Ru3 Si1 (P6₃/mmc) was studied in r2SCAN, where its site magnetic moment (max.) equals 0.57 μB, its magnetisation μ_0M equals 0.39 T, its Fermi-level spin polarization magnitude equals 11 % and its energy of the lowest non-ferromagnetic order relative to the ferromagnetic state equals 16 meV per magnetic atom.
Within r2SCAN+rVV10, As4Te4 (P21/c) is found to have a net magnetization of 0.00 μB/atom.
Within r2SCAN, Co4 Ga8 Li3 Ni3 (Cmmm) is found to have a G-modulus of 56 GPa and a Young's modulus E of 144 GPa.
Within r2SCAN, C1 Ge1 Mn2 V1 (Cmcm) is found to have a calculated bandgap of 0.00 eV.
MgZn2Se3 (Imm2) was studied in r2SCAN, where its K_0 equals 59 GPa.
Experiment gives FeGe2 (I4/mcm) an ordered moment of 1 μB (for Fe, 4.2 K, approximate). FeGe2 (P4/mmm) was studied in r2SCAN, where its site magnetic moment (max.) equals 2.00 μB, its magnetisation μ_0M equals 0.47 T, its Fermi-level spin polarization magnitude equals 7 % and its energy of the lowest non-ferromagnetic order relative to the ferromagnetic state equals 9 meV per magnetic atom.
Cu2NiS2 (P-421m) was studied in r2SCAN, where its density equals 5.66 g/cc, its energy above the convex hull of competing phases equals 22 meV/atom, its E_coh equals 3.98 eV atom⁻¹ and its density of states at the Fermi level equals 0.16 per eV per atom.
Br2 Cs1 Mn2 Sb1 (P222) was studied in r2SCAN+rVV10, where its volume equals 30.8 A^3/atom.